Calculated properties

1. FeNiCo2Ge8 (Immm): r2SCAN meta-GGA density ρ 6.732 g cm⁻³, mean distance to the closest neighbouring atom 2.285 Å, a 6.340 Å, lattice constant b 7.939 Å, lattice constant c 7.972 Å, mean interatomic distance between iron and its 6 nearest neighbouring atoms 2.280 Å
2. ordered Ta1.75Nb0.25Mo (I4/mmm): r2SCAN meta-GGA density ρ 14.10 g cm⁻³, mean distance to the closest neighbouring atom 2.786 Å, a 4.575 Å, lattice constant c 19.62 Å, mean interatomic distance between tantalum and its 8 nearest neighbouring atoms 2.830 Å, mean interatomic distance between niobium and its 8 nearest neighbouring atoms 2.805 Å